Computed values

rhombohedral Rb2Pu3TiO12 (rubidium plutonium titanium oxide) (No. 166) was studied in r²SCAN, where its absolute local spin moment on Pu including SOC equals 1.93 Bohr magnetons.
tetragonal Ti4IrSb2 (titanium iridium antimonide) (No. 140) was studied in r²SCAN, where its Ti 3d PDOS at EF (states/eV/Ti atom) equals 0.67, its Ir 5d PDOS at EF (states/eV/Ir atom) equals 0.29, its Sb 5s PDOS at EF (states/eV/Sb atom) equals 0.003 and its Sb 5p PDOS at EF (states/eV/Sb atom) equals 0.063.
Within r²SCAN, Ca2Pt3In (R-3m) is found to have a L* value of 83, a CIE 1976 a* coordinate of 4, a color parameter b* of 8 and a colour coordinate C* (CIELAB) of 9.
monoclinic Cr3P4O14 (No. 14) was studied in r2SCAN+U, where its ΔHf equals -2.39 eV/atom.
cubic Sc-Ir-Ga compound Sc4IrGa12 (No. 229) was studied in r²SCAN, where its ΔHf equals -0.56 eV/atom.
Within r²SCAN, tetragonal Y2Ni3PtP4 (yttrium nickel platinum phosphide) (No. 115) is found to have a L* value of 76, a CIE 1976 a* coordinate of 2, a color parameter b* of 0.00 and a colour coordinate C* (CIELAB) of 2.
cubic Rb2PbNiCl6 (rubidium lead nickel chloride) (No. 225) was studied in r2SCAN+U+rVV10, where its ΔHf equals -1.61 eV/atom.
Within r²SCAN, orthorhombic LaPd5Sb2 (lanthanum palladium antimonide) (No. 71) is found to have an unscreened free-carrier plasma energy ħω_p of 3.37 eV, a smallest principal Drude plasma energy ħω_p of 2.94 eV, a lowest plasmon energy of 12.75 eV, a plasmonic quality factor −ε1/ε2 at 633 nm of 0.21, a total solar absorptance of an opaque surface of 42 % and a daylight transmittance of a 10 nm film of 35 %.